Relaxed structures from a DFT study of Ti on Zr's site next to a vacancy of O in ZrO2 (P21/c)

They can include metastable forms and reference structures, such as a clean host or a free molecule. Learned potentials proposed many of the starting structures, and made any amorphous part.

A periodic cell (O95TiZr47, charge +2), relaxed in HSE06:
143
Lattice="-4.2653 -10.3944 -5.2491 4.2653 -10.3944 5.2491 -11.1837 5.1972 5.2491" pbc="T T T"
Zr -3.362 -10.187 -3.733
O -4.933 -9.052 -2.786
O -4.477 -11.711 -2.513
O -4.476 -6.522 -2.502
O -2.612 -9.49 -1.852
O -7.711 -9.426 -1.906
O -2.577 -4.247 -1.856
O -2.629 -14.738 -1.805
Zr -6.052 -10.605 -1.529
Zr -6.041 -5.424 -1.53
Zr -3.817 -13.211 -1.098
Zr -8.954 -8.009 -1.097
Zr -3.8 -8.007 -1.104
O -2.096 -17.418 -0.89
O -7.267 -12.051 -0.762
O -2.101 -12.115 -0.8
O -12.382 -6.92 -0.783
O -7.26 -6.868 -0.768
O -2.096 -6.878 -0.762
O -0.267 -19.689 -0.223
O -0.212 -14.351 -0.127
O -5.383 -14.33 -0.111
O -10.518 -9.132 -0.116
O -5.345 -9.12 -0.127
O -0.241 -9.144 -0.116
O -10.534 -3.927 -0.115
O -5.346 -3.917 -0.149
O -0.224 -3.94 -0.115
O -4.911 -11.658 0.122
O -10.062 -6.459 0.127
O -4.924 -6.454 0.124
O -3.015 -3.463 0.733
O -3.052 -13.889 0.795
O -8.17 -8.726 0.761
O -2.997 -8.702 0.787
O -13.402 -3.481 0.779
O -8.181 -3.516 0.769
Zr -1.36 -18.012 1.071
Zr -6.487 -12.756 1.104
Zr -1.36 -12.795 1.093
Zr -11.62 -7.585 1.104
Zr -6.492 -7.57 1.106
Zr -1.33 -7.558 1.087
Zr -11.665 -2.384 1.09
Zr -6.496 -2.377 1.092
Zr -1.33 -2.354 1.109
Zr 0.906 -10.281 1.409
Zr 0.889 -15.384 1.524
Zr -9.394 -10.181 1.52
Zr -4.233 -10.165 1.527
Zr -9.401 -4.976 1.533
Zr -4.254 -4.952 1.499
Zr 0.896 -4.977 1.536
Zr -4.257 0.213 1.524
Zr -4.259 -15.354 1.552
O -2.566 -16.553 1.803
O -2.493 -11.262 1.836
O -12.842 -6.092 1.823
O -2.564 -6.083 1.822
O -7.699 -0.91 1.835
O -7.698 -11.302 1.861
O -7.719 -6.132 1.885
O -2.566 -0.929 1.869
O -0.665 -14.256 2.5
O -5.818 -14.248 2.517
O -10.97 -9.085 2.508
O -5.794 -9.056 2.508
O -10.981 -3.866 2.501
O -5.83 -3.857 2.489
O -0.673 -3.833 2.508
O -5.822 1.33 2.517
O -0.302 -9.091 2.629
O -5.374 -16.919 2.743
O -10.516 -11.748 2.738
O -5.345 -11.715 2.749
O -0.166 -11.726 2.725
O -10.519 -6.545 2.745
O -0.278 -6.496 2.744
O -10.527 -1.337 2.748
O -5.359 -1.325 2.737
O -5.366 -6.513 2.763
O -8.634 -14.688 3.41
O -3.472 -14.686 3.39
O -8.617 -9.462 3.406
O -3.433 -9.451 3.398
O -8.648 -4.288 3.418
O -3.489 -4.242 3.366
O -8.635 0.859 3.417
Zr -6.935 -15.813 3.736
Zr -12.086 -10.628 3.702
Zr -6.935 -10.617 3.731
Zr -1.77 -10.619 3.736
Zr -12.103 -5.418 3.696
Zr -6.939 -5.407 3.736
Zr -1.842 -5.368 3.709
Zr -12.078 -0.208 3.722
Zr -6.929 -0.234 3.73
Zr -9.862 -13.239 4.127
Zr 0.48 -13.192 4.13
Zr -9.837 -8.027 4.145
Zr -4.695 -13.213 4.152
Zr -4.699 -8.008 4.154
Zr -9.846 -2.812 4.155
Zr -4.701 -2.791 4.15
Zr -9.796 2.324 4.176
Zr 0.327 -7.848 4.252
O -8.159 -12.09 4.464
O -2.979 -12.081 4.452
O 2.236 -11.881 4.461
O -3.003 -6.865 4.484
O -8.138 -1.726 4.472
O -8.202 -6.807 4.573
O -6.29 -9.106 5.138
O -6.258 -3.92 5.125
O -1.164 -9.105 5.153
O -10.969 -6.478 5.343
O -11.009 -11.708 5.364
O -5.817 -11.659 5.37
O -0.641 -11.649 5.352
O -5.833 -6.459 5.413
O -0.668 -6.461 5.376
O -10.95 -1.272 5.379
O -5.807 -1.267 5.369
O -10.899 3.882 5.351
O 1.263 -8.824 5.857
O -3.954 -8.697 6.044
O -3.918 -3.505 6.02
O -9.098 -8.652 6.067
O -9.098 -3.52 6.1
O -9.071 1.689 6.059
Zr -7.403 -7.552 6.386
Zr -2.28 -7.586 6.382
Zr -7.383 -2.4 6.359
Zr -5.149 -10.188 6.773
Zr -5.129 -4.947 6.771
O -8.593 -11.289 7.092
O -3.458 -6.103 7.111
O -8.579 -0.892 7.073
O -8.552 -5.951 7.321
O -6.695 -9.05 7.758
O -6.724 -3.905 7.767
O -6.254 -6.537 8.075
Ti -7.572 -5.602 9.057

A periodic cell (O95TiZr47, charge +1, net moment 1 μB), relaxed in HSE06:
143
Lattice="-4.2653 -10.3944 -5.2491 4.2653 -10.3944 5.2491 -11.1837 5.1972 5.2491" pbc="T T T"
Zr -3.37 -10.182 -3.74
O -4.938 -9.057 -2.765
O -4.486 -11.709 -2.496
O -4.472 -6.535 -2.508
O -7.719 -9.433 -1.898
O -2.628 -14.728 -1.81
O -2.609 -9.491 -1.845
O -2.593 -4.282 -1.848
Zr -6.052 -10.608 -1.525
Zr -6.034 -5.426 -1.538
Zr -3.823 -13.208 -1.101
Zr -8.957 -8.008 -1.098
Zr -3.797 -8.012 -1.101
O -2.091 -17.409 -0.889
O -7.27 -12.061 -0.766
O -2.106 -12.11 -0.798
O -12.386 -6.913 -0.791
O -7.256 -6.875 -0.776
O -2.09 -6.891 -0.761
O -0.227 -19.601 -0.161
O -5.384 -14.334 -0.114
O -0.221 -14.339 -0.132
O -10.52 -9.132 -0.118
O -5.347 -9.124 -0.12
O -0.24 -9.144 -0.117
O -10.527 -3.93 -0.117
O -5.36 -3.925 -0.141
O -0.227 -3.938 -0.122
O -4.918 -11.661 0.128
O -10.063 -6.46 0.123
O -4.919 -6.459 0.116
O -3.055 -13.887 0.796
O -8.173 -8.721 0.763
O -2.999 -8.704 0.794
O -13.365 -3.491 0.785
O -8.186 -3.509 0.778
O -3.027 -3.482 0.753
Zr -1.333 -18.023 1.064
Zr -6.497 -12.766 1.105
Zr -1.356 -12.796 1.093
Zr -11.632 -7.582 1.096
Zr -6.49 -7.572 1.098
Zr -1.324 -7.563 1.091
Zr -11.656 -2.383 1.093
Zr -6.494 -2.378 1.095
Zr -1.338 -2.346 1.091
Zr 0.912 -10.285 1.419
Zr 0.895 -15.38 1.52
Zr -9.397 -10.181 1.521
Zr -4.236 -10.17 1.53
Zr -9.403 -4.979 1.532
Zr -4.258 -4.958 1.498
Zr 0.899 -4.964 1.527
Zr -4.259 0.214 1.526
Zr -4.249 -15.359 1.55
O -2.559 -16.548 1.798
O -2.501 -11.267 1.837
O -12.838 -6.09 1.825
O -2.56 -6.089 1.821
O -7.699 -0.902 1.835
O -7.696 -11.3 1.855
O -7.711 -6.121 1.866
O -2.57 -0.921 1.868
O -0.667 -14.262 2.491
O -5.814 -14.249 2.515
O -10.971 -9.078 2.504
O -5.796 -9.057 2.507
O -10.975 -3.867 2.505
O -5.831 -3.858 2.495
O -0.673 -3.835 2.503
O -5.825 1.334 2.516
O -0.322 -9.086 2.632
O -5.369 -16.921 2.741
O -10.514 -11.735 2.743
O -0.182 -11.728 2.726
O -10.516 -6.543 2.741
O -5.363 -6.52 2.746
O -0.269 -6.497 2.743
O -5.366 -1.325 2.742
O -5.348 -11.718 2.753
O -10.519 -1.339 2.753
O -8.632 -14.688 3.411
O -3.471 -14.69 3.394
O -8.62 -9.471 3.402
O -3.436 -9.46 3.401
O -8.649 -4.297 3.425
O -3.496 -4.258 3.377
O -8.646 0.88 3.418
Zr -6.937 -15.81 3.73
Zr -12.085 -10.62 3.703
Zr -6.934 -10.619 3.733
Zr -1.768 -10.622 3.737
Zr -12.102 -5.419 3.695
Zr -6.935 -5.412 3.729
Zr -1.836 -5.371 3.703
Zr -12.077 -0.211 3.722
Zr -6.944 -0.227 3.73
Zr -9.863 -13.239 4.138
Zr 0.498 -13.193 4.138
Zr -9.834 -8.028 4.142
Zr -4.699 -8.008 4.149
Zr -4.694 -13.213 4.154
Zr 0.339 -7.855 4.249
Zr -9.845 -2.815 4.16
Zr -4.706 -2.799 4.158
Zr -9.835 2.369 4.155
O -8.151 -12.085 4.468
O -2.979 -12.085 4.454
O 2.188 -11.981 4.453
O -2.992 -6.876 4.473
O -8.182 -6.837 4.532
O -8.139 -1.724 4.469
O -6.276 -9.118 5.132
O -6.268 -3.925 5.129
O -1.159 -9.108 5.155
O -10.969 -6.479 5.34
O -10.997 -11.682 5.363
O -5.807 -11.662 5.372
O -0.65 -11.649 5.359
O -5.821 -6.458 5.372
O -0.66 -6.464 5.372
O -10.949 -1.27 5.381
O -5.811 -1.267 5.372
O -10.905 3.89 5.395
O 1.267 -8.82 5.865
O -3.953 -8.69 6.044
O -3.928 -3.503 6.025
O -9.076 1.699 6.05
O -9.095 -8.669 6.054
O -9.102 -3.508 6.108
Zr -2.277 -7.583 6.377
Zr -7.393 -7.545 6.38
Zr -7.381 -2.397 6.368
Zr -5.15 -10.181 6.777
Zr -5.154 -4.968 6.782
O -8.588 -11.295 7.093
O -3.442 -6.089 7.096
O -8.575 -0.882 7.07
O -8.588 -6.017 7.221
O -6.712 -9.06 7.754
O -6.713 -3.877 7.766
O -6.224 -6.544 7.995
Ti -7.637 -5.556 9.039

A periodic cell (O95TiZr47, net moment 2 μB), relaxed in HSE06:
143
Lattice="-4.2653 -10.3944 -5.2491 4.2653 -10.3944 5.2491 -11.1837 5.1972 5.2491" pbc="T T T"
Zr -3.382 -10.186 -3.755
O -4.942 -9.061 -2.753
O -4.481 -11.713 -2.503
O -4.47 -6.538 -2.509
O -7.735 -9.459 -1.868
O -2.617 -14.713 -1.819
O -2.61 -9.496 -1.846
O -2.604 -4.304 -1.837
Zr -6.049 -10.612 -1.526
Zr -6.032 -5.419 -1.537
Zr -3.816 -13.209 -1.104
Zr -8.956 -8.01 -1.099
Zr -3.797 -8.018 -1.103
O -2.087 -17.374 -0.867
O -7.262 -12.077 -0.773
O -2.1 -12.104 -0.796
O -12.387 -6.909 -0.799
O -7.251 -6.884 -0.783
O -2.09 -6.902 -0.777
O -0.243 -19.555 -0.13
O -5.378 -14.337 -0.117
O -0.222 -14.332 -0.129
O -10.522 -9.13 -0.121
O -5.359 -9.128 -0.118
O -0.237 -9.137 -0.122
O -10.526 -3.933 -0.121
O -5.372 -3.931 -0.127
O -0.231 -3.936 -0.125
O -4.919 -11.663 0.125
O -10.064 -6.459 0.122
O -4.916 -6.462 0.115
O -3.049 -13.885 0.791
O -8.184 -8.706 0.777
O -3.016 -8.703 0.794
O -13.354 -3.502 0.781
O -8.194 -3.504 0.785
O -3.038 -3.495 0.782
Zr -1.325 -18.013 1.068
Zr -6.498 -12.773 1.103
Zr -1.343 -12.785 1.097
Zr -11.642 -7.577 1.093
Zr -6.488 -7.573 1.096
Zr -1.325 -7.572 1.096
Zr -11.655 -2.382 1.09
Zr -6.493 -2.382 1.1
Zr -1.34 -2.345 1.073
Zr -4.239 -15.369 1.536
Zr 0.898 -15.373 1.523
Zr -9.4 -10.177 1.526
Zr -4.242 -10.173 1.529
Zr 0.917 -10.233 1.475
Zr -9.404 -4.979 1.531
Zr -4.255 -4.968 1.509
Zr 0.901 -4.959 1.521
Zr -4.254 0.214 1.527
O -2.545 -16.521 1.806
O -7.693 -11.292 1.847
O -2.518 -11.279 1.837
O -12.836 -6.086 1.822
O -2.55 -6.094 1.824
O -7.699 -0.898 1.835
O -7.703 -6.108 1.852
O -2.566 -0.911 1.867
O -5.81 -14.253 2.508
O -0.668 -14.258 2.493
O -10.969 -9.066 2.503
O -5.806 -9.058 2.506
O -10.972 -3.863 2.502
O -5.827 -3.861 2.502
O -0.67 -3.844 2.503
O -5.822 1.335 2.507
O -0.477 -9.053 2.568
O -5.358 -16.924 2.738
O -10.513 -11.728 2.747
O -0.193 -11.719 2.742
O -10.514 -6.536 2.746
O -5.362 -6.528 2.74
O -0.239 -6.504 2.741
O -5.37 -1.33 2.749
O -5.356 -11.724 2.752
O -10.516 -1.338 2.751
O -8.628 -14.692 3.41
O -3.476 -14.693 3.401
O -8.631 -9.483 3.414
O -3.458 -9.479 3.406
O -8.649 -4.301 3.429
O -3.496 -4.283 3.398
O -8.652 0.894 3.418
Zr -6.934 -15.811 3.722
Zr -12.082 -10.616 3.711
Zr -6.938 -10.621 3.734
Zr -1.776 -10.626 3.733
Zr -12.098 -5.415 3.704
Zr -6.932 -5.414 3.727
Zr -1.809 -5.388 3.706
Zr -12.079 -0.214 3.724
Zr -6.95 -0.219 3.728
Zr -9.871 -13.249 4.143
Zr -4.695 -8.012 4.149
Zr -9.863 2.407 4.145
Zr -4.694 -13.216 4.151
Zr 0.505 -13.19 4.157
Zr -9.835 -8.016 4.151
Zr 0.386 -7.928 4.193
Zr -9.847 -2.814 4.157
Zr -4.701 -2.809 4.16
O -8.148 -12.095 4.461
O -2.985 -12.092 4.458
O 2.155 -12.04 4.483
O -8.156 -6.865 4.501
O -2.98 -6.891 4.461
O -8.137 -1.719 4.463
O -6.268 -9.122 5.133
O -1.136 -9.124 5.135
O -6.27 -3.929 5.129
O -10.979 -11.667 5.365
O -5.808 -11.661 5.372
O -0.663 -11.655 5.373
O -10.956 -6.472 5.362
O -5.805 -6.458 5.356
O -0.638 -6.478 5.359
O -10.95 -1.265 5.377
O -5.809 -1.263 5.375
O -10.925 3.91 5.371
O 1.245 -8.768 5.931
O -3.941 -8.69 6.04
O -3.931 -3.497 6.032
O -9.085 1.714 6.045
O -9.094 -8.663 6.062
O -9.107 -3.481 6.102
Zr -2.251 -7.578 6.359
Zr -7.374 -7.548 6.376
Zr -7.376 -2.385 6.368
Zr -5.145 -10.174 6.782
Zr -5.156 -4.98 6.788
O -8.581 -11.291 7.084
O -3.421 -6.086 7.081
O -8.568 -0.87 7.068
O -8.547 -6.015 7.155
O -6.718 -9.063 7.755
O -6.696 -3.857 7.751
O -6.21 -6.543 7.959
Ti -7.76 -5.461 8.944

A periodic cell (O95TiZr47, charge +2), relaxed in DD-r2SCAN (20.6% exact exchange):
143
Lattice="-4.2734 -10.3983 -5.2344 4.2734 -10.3983 5.2344 -11.1317 5.1992 5.2344" pbc="T T T"
Zr -3.367 -10.198 -3.723
O -4.936 -9.058 -2.77
O -4.465 -11.722 -2.514
O -4.465 -6.53 -2.502
O -7.709 -9.451 -1.883
O -2.647 -14.774 -1.778
O -2.627 -9.521 -1.826
O -2.588 -4.269 -1.835
Zr -6.038 -10.608 -1.523
Zr -6.027 -5.425 -1.526
Zr -3.811 -13.215 -1.096
Zr -8.934 -8.011 -1.093
Zr -3.794 -8.009 -1.1
O -2.072 -17.456 -0.913
O -7.236 -12.079 -0.773
O -2.081 -12.147 -0.82
O -12.331 -6.951 -0.802
O -7.227 -6.893 -0.782
O -2.077 -6.906 -0.779
O -0.271 -19.698 -0.209
O -0.221 -14.36 -0.121
O -5.375 -14.341 -0.105
O -0.247 -9.152 -0.111
O -10.496 -9.142 -0.109
O -5.338 -9.129 -0.119
O -10.511 -3.934 -0.109
O -5.336 -3.923 -0.143
O -0.232 -3.943 -0.111
O -4.888 -11.664 0.115
O -10.026 -6.463 0.121
O -4.901 -6.458 0.118
O -3.013 -3.451 0.745
O -3.057 -13.875 0.812
O -8.159 -8.714 0.777
O -3.002 -8.686 0.803
O -13.377 -3.461 0.799
O -8.168 -3.503 0.783
Zr -1.345 -18.031 1.066
Zr -6.462 -12.771 1.103
Zr -1.35 -12.809 1.09
Zr -11.582 -7.597 1.101
Zr -6.466 -7.582 1.102
Zr -1.319 -7.572 1.086
Zr -11.625 -2.393 1.088
Zr -6.471 -2.387 1.089
Zr -1.319 -2.36 1.103
Zr 0.909 -10.293 1.404
Zr -4.241 -15.37 1.545
Zr 0.892 -15.397 1.518
Zr -9.363 -10.195 1.516
Zr -4.216 -10.178 1.522
Zr -9.37 -4.987 1.528
Zr -4.235 -4.963 1.495
Zr 0.898 -4.987 1.531
Zr -4.24 0.204 1.521
O -2.536 -16.547 1.777
O -7.653 -11.29 1.84
O -2.46 -11.246 1.809
O -12.779 -6.073 1.795
O -2.531 -6.07 1.799
O -7.654 -0.894 1.813
O -7.676 -6.12 1.863
O -2.54 -0.919 1.854
O -5.798 -14.257 2.516
O -0.66 -14.262 2.497
O -10.937 -9.091 2.507
O -5.776 -9.062 2.508
O -10.947 -3.869 2.5
O -5.81 -3.861 2.489
O -0.668 -3.836 2.506
O -5.802 1.328 2.515
O -0.307 -9.102 2.622
O -5.339 -16.932 2.73
O -10.469 -11.763 2.725
O -5.311 -11.726 2.735
O -0.147 -11.735 2.712
O -10.472 -6.554 2.731
O -5.331 -6.521 2.748
O -0.256 -6.507 2.73
O -10.479 -1.344 2.735
O -5.327 -1.333 2.726
O -8.614 -14.722 3.423
O -3.461 -14.715 3.396
O -8.595 -9.491 3.416
O -3.426 -9.48 3.407
O -8.625 -4.314 3.426
O -3.48 -4.269 3.376
O -8.615 0.83 3.43
Zr -6.898 -15.817 3.726
Zr -12.037 -10.631 3.692
Zr -6.898 -10.619 3.721
Zr -1.748 -10.62 3.724
Zr -12.053 -5.418 3.686
Zr -6.902 -5.407 3.725
Zr -1.818 -5.371 3.7
Zr -12.028 -0.206 3.712
Zr -6.894 -0.235 3.722
Zr -9.819 -13.242 4.119
Zr -4.665 -13.217 4.14
Zr 0.496 -13.194 4.119
Zr -9.795 -8.029 4.132
Zr -4.671 -8.009 4.143
Zr -9.803 -2.811 4.142
Zr -4.672 -2.792 4.141
Zr 0.35 -7.856 4.233
Zr -9.753 2.327 4.162
O -8.103 -12.12 4.433
O -2.937 -12.111 4.421
O 2.253 -11.89 4.437
O -8.082 -1.753 4.444
O -2.961 -6.892 4.454
O -8.148 -6.83 4.545
O -6.26 -9.115 5.13
O -1.144 -9.114 5.142
O -6.228 -3.928 5.121
O -10.949 -11.711 5.343
O -5.771 -11.666 5.349
O -0.613 -11.654 5.332
O -10.912 -6.481 5.321
O -10.841 3.888 5.325
O -5.787 -6.464 5.39
O -0.636 -6.465 5.355
O -10.89 -1.273 5.359
O -5.765 -1.27 5.351
O 1.275 -8.818 5.854
O -3.935 -8.682 6.048
O -3.901 -3.489 6.026
O -9.066 -8.638 6.067
O -9.063 -3.506 6.101
O -9.041 1.713 6.063
Zr -7.339 -2.412 6.345
Zr -7.356 -7.565 6.368
Zr -2.246 -7.597 6.364
Zr -5.108 -10.202 6.754
Zr -5.091 -4.96 6.754
O -8.51 -0.872 7.032
O -8.524 -11.273 7.052
O -3.402 -6.086 7.072
O -8.49 -5.948 7.289
O -6.651 -9.053 7.741
O -6.69 -3.92 7.76
O -6.197 -6.541 8.043
Ti -7.508 -5.595 9.022

A periodic cell (O95TiZr47, charge +1, net moment 1 μB), relaxed in DD-r2SCAN (20.6% exact exchange):
143
Lattice="-4.2734 -10.3983 -5.2344 4.2734 -10.3983 5.2344 -11.1317 5.1992 5.2344" pbc="T T T"
Zr -3.375 -10.194 -3.729
O -4.941 -9.061 -2.75
O -4.475 -11.718 -2.496
O -4.462 -6.541 -2.507
O -7.72 -9.459 -1.872
O -2.647 -14.764 -1.781
O -2.626 -9.522 -1.818
O -2.607 -4.306 -1.823
Zr -6.039 -10.61 -1.519
Zr -6.021 -5.424 -1.533
Zr -3.817 -13.211 -1.098
Zr -8.937 -8.008 -1.093
Zr -3.792 -8.012 -1.097
O -2.068 -17.444 -0.91
O -7.237 -12.089 -0.779
O -2.086 -12.143 -0.818
O -12.335 -6.944 -0.81
O -7.222 -6.9 -0.791
O -2.07 -6.919 -0.779
O -0.232 -19.61 -0.153
O -5.377 -14.343 -0.107
O -0.23 -14.348 -0.125
O -0.247 -9.151 -0.11
O -10.498 -9.14 -0.111
O -5.341 -9.131 -0.113
O -10.505 -3.935 -0.109
O -5.352 -3.93 -0.134
O -0.235 -3.942 -0.115
O -4.896 -11.666 0.122
O -10.027 -6.462 0.118
O -4.896 -6.462 0.11
O -3.06 -13.869 0.815
O -8.164 -8.704 0.783
O -3.006 -8.686 0.813
O -13.342 -3.468 0.806
O -8.175 -3.492 0.795
O -3.029 -3.466 0.768
Zr -1.32 -18.037 1.061
Zr -6.473 -12.779 1.104
Zr -1.346 -12.808 1.09
Zr -11.594 -7.593 1.094
Zr -6.465 -7.582 1.096
Zr -1.314 -7.576 1.091
Zr -11.617 -2.391 1.092
Zr -6.469 -2.387 1.092
Zr -1.326 -2.352 1.088
Zr 0.915 -10.295 1.413
Zr -4.233 -15.372 1.545
Zr 0.898 -15.392 1.516
Zr -9.366 -10.194 1.518
Zr -4.219 -10.182 1.525
Zr -9.371 -4.988 1.529
Zr -4.239 -4.967 1.495
Zr 0.901 -4.974 1.523
Zr -4.243 0.206 1.524
O -2.53 -16.537 1.773
O -7.65 -11.284 1.833
O -2.467 -11.248 1.81
O -12.775 -6.069 1.797
O -7.666 -6.104 1.843
O -2.528 -6.072 1.798
O -7.654 -0.883 1.812
O -2.542 -0.907 1.85
O -5.795 -14.255 2.515
O -0.663 -14.267 2.491
O -10.938 -9.083 2.504
O -5.778 -9.061 2.507
O -10.941 -3.868 2.504
O -5.811 -3.86 2.495
O -0.669 -3.837 2.503
O -5.806 1.334 2.515
O -0.326 -9.094 2.626
O -5.335 -16.932 2.728
O -10.467 -11.745 2.73
O -5.314 -11.727 2.739
O -0.162 -11.736 2.714
O -10.468 -6.551 2.728
O -5.329 -6.528 2.733
O -0.248 -6.506 2.73
O -10.472 -1.344 2.739
O -5.333 -1.331 2.731
O -8.612 -14.721 3.425
O -3.463 -14.719 3.403
O -8.6 -9.501 3.414
O -3.431 -9.489 3.412
O -8.628 -4.323 3.436
O -3.489 -4.285 3.389
O -8.626 0.853 3.431
Zr -6.901 -15.813 3.721
Zr -12.036 -10.622 3.694
Zr -6.897 -10.62 3.724
Zr -1.746 -10.622 3.725
Zr -12.052 -5.418 3.686
Zr -6.899 -5.411 3.719
Zr -1.813 -5.372 3.695
Zr -12.027 -0.208 3.714
Zr -6.909 -0.225 3.722
Zr -9.819 -13.24 4.128
Zr -4.664 -13.215 4.143
Zr 0.513 -13.194 4.127
Zr -9.792 -8.029 4.13
Zr -4.671 -8.008 4.139
Zr -9.802 -2.813 4.148
Zr -4.678 -2.798 4.148
Zr -9.791 2.373 4.144
Zr 0.361 -7.86 4.231
O -8.093 -12.116 4.437
O -2.937 -12.114 4.422
O 2.211 -11.997 4.426
O -2.95 -6.903 4.443
O -8.083 -1.75 4.44
O -8.125 -6.864 4.501
O -6.246 -9.125 5.125
O -1.139 -9.115 5.144
O -6.238 -3.932 5.124
O -10.938 -11.685 5.342
O -0.62 -11.653 5.339
O -10.911 -6.482 5.318
O -5.762 -11.666 5.352
O -5.776 -6.461 5.353
O -0.629 -6.466 5.352
O -10.89 -1.27 5.361
O -5.768 -1.268 5.353
O -10.847 3.894 5.372
O 1.277 -8.809 5.866
O -3.935 -8.673 6.049
O -3.911 -3.484 6.032
O -9.064 -8.652 6.057
O -9.069 -3.49 6.11
O -9.046 1.723 6.056
Zr -7.347 -7.556 6.364
Zr -2.244 -7.592 6.36
Zr -7.336 -2.406 6.353
Zr -5.11 -10.192 6.759
Zr -5.115 -4.979 6.765
O -8.507 -0.86 7.03
O -8.518 -11.276 7.053
O -3.387 -6.07 7.057
O -8.523 -6.006 7.184
O -6.669 -9.063 7.739
O -6.675 -3.884 7.755
O -6.171 -6.551 7.968
Ti -7.577 -5.544 9.009

A periodic cell (O95TiZr47, net moment 2 μB), relaxed in DD-r2SCAN (20.6% exact exchange):
143
Lattice="-4.2734 -10.3983 -5.2344 4.2734 -10.3983 5.2344 -11.1317 5.1992 5.2344" pbc="T T T"
Zr -3.388 -10.196 -3.744
O -4.946 -9.063 -2.738
O -4.471 -11.722 -2.502
O -4.461 -6.543 -2.508
O -2.636 -14.746 -1.791
O -7.738 -9.486 -1.841
O -2.629 -9.526 -1.819
O -2.622 -4.33 -1.81
Zr -6.037 -10.613 -1.52
Zr -6.02 -5.417 -1.531
Zr -3.811 -13.21 -1.1
Zr -8.937 -8.009 -1.094
Zr -3.793 -8.017 -1.099
O -2.067 -17.405 -0.885
O -7.229 -12.106 -0.788
O -2.08 -12.135 -0.815
O -12.338 -6.938 -0.817
O -7.218 -6.909 -0.798
O -2.07 -6.93 -0.795
O -0.249 -19.567 -0.124
O -5.372 -14.345 -0.11
O -0.231 -14.34 -0.121
O -10.501 -9.137 -0.113
O -5.353 -9.134 -0.11
O -0.244 -9.143 -0.114
O -10.504 -3.937 -0.113
O -5.365 -3.936 -0.12
O -0.238 -3.94 -0.117
O -4.897 -11.666 0.119
O -10.028 -6.46 0.116
O -4.895 -6.464 0.11
O -3.055 -13.867 0.81
O -8.176 -8.687 0.797
O -3.024 -8.683 0.812
O -13.333 -3.477 0.802
O -8.184 -3.484 0.803
O -3.044 -3.475 0.799
Zr -1.315 -18.025 1.067
Zr -6.475 -12.784 1.102
Zr -1.334 -12.795 1.095
Zr -11.604 -7.587 1.092
Zr -6.465 -7.582 1.095
Zr -1.316 -7.582 1.095
Zr -11.617 -2.389 1.088
Zr -6.469 -2.389 1.098
Zr -1.331 -2.351 1.071
Zr -4.224 -15.381 1.531
Zr 0.899 -15.385 1.519
Zr -9.37 -10.187 1.523
Zr -4.227 -10.183 1.525
Zr 0.918 -10.24 1.472
Zr -9.373 -4.987 1.528
Zr -4.238 -4.976 1.506
Zr 0.902 -4.968 1.517
Zr -4.24 0.207 1.525
O -2.516 -16.506 1.782
O -7.648 -11.274 1.823
O -2.487 -11.259 1.811
O -12.775 -6.064 1.796
O -7.658 -6.088 1.83
O -2.518 -6.075 1.801
O -7.654 -0.876 1.811
O -2.537 -0.891 1.846
O -5.792 -14.258 2.508
O -0.665 -14.262 2.493
O -10.937 -9.068 2.504
O -5.789 -9.061 2.507
O -10.939 -3.863 2.502
O -5.808 -3.862 2.502
O -0.666 -3.846 2.503
O -5.804 1.336 2.506
O -0.482 -9.06 2.564
O -5.325 -16.934 2.725
O -10.466 -11.735 2.735
O -5.323 -11.732 2.738
O -0.175 -11.727 2.73
O -10.467 -6.541 2.733
O -5.33 -6.534 2.728
O -0.219 -6.513 2.728
O -10.469 -1.342 2.737
O -5.338 -1.334 2.737
O -8.607 -14.723 3.424
O -3.47 -14.722 3.411
O -8.611 -9.511 3.427
O -3.454 -9.507 3.417
O -8.628 -4.326 3.44
O -3.49 -4.31 3.41
O -8.632 0.869 3.431
Zr -6.899 -15.813 3.713
Zr -12.033 -10.616 3.702
Zr -6.903 -10.621 3.724
Zr -1.756 -10.625 3.723
Zr -12.049 -5.413 3.696
Zr -6.897 -5.412 3.717
Zr -1.786 -5.388 3.698
Zr -12.031 -0.21 3.715
Zr -6.916 -0.216 3.719
Zr -9.829 -13.249 4.132
Zr -4.666 -13.217 4.14
Zr 0.517 -13.191 4.146
Zr -9.794 -8.015 4.141
Zr -4.669 -8.01 4.139
Zr -9.805 -2.811 4.146
Zr -4.673 -2.807 4.149
Zr -9.82 2.412 4.134
Zr 0.408 -7.933 4.176
O -8.092 -12.124 4.429
O -2.944 -12.12 4.426
O -2.939 -6.918 4.43
O -8.081 -1.743 4.433
O 2.18 -12.064 4.454
O -8.101 -6.89 4.472
O -6.239 -9.128 5.127
O -1.117 -9.131 5.125
O -6.24 -3.933 5.122
O -10.92 -11.67 5.345
O -10.899 -6.472 5.342
O -5.762 -6.459 5.338
O -0.609 -6.479 5.339
O -10.868 3.915 5.349
O -5.764 -11.663 5.352
O -0.634 -11.658 5.353
O -10.893 -1.264 5.357
O -5.766 -1.263 5.355
O 1.249 -8.751 5.936
O -3.923 -8.671 6.044
O -3.914 -3.477 6.038
O -9.064 -8.644 6.067
O -9.074 -3.462 6.102
O -9.054 1.738 6.051
Zr -2.218 -7.586 6.342
Zr -7.329 -7.558 6.36
Zr -7.33 -2.393 6.351
Zr -5.106 -10.184 6.764
Zr -5.116 -4.987 6.771
O -8.512 -11.271 7.044
O -3.368 -6.066 7.042
O -8.5 -0.848 7.028
O -8.482 -5.998 7.121
O -6.676 -9.064 7.74
O -6.654 -3.858 7.736
O -6.16 -6.548 7.935
Ti -7.702 -5.453 8.918
